Simulation summary

* Mg2HgS3 [Fdd2]: r²SCAN stiffness coefficient c11 90.4 GPa, stiffness coefficient c12 34.5 GPa, stiffness coefficient c13 52.3 GPa, stiffness coefficient c22 90.6 GPa, stiffness coefficient c23 52.2 GPa, stiffness coefficient c33 73.5 GPa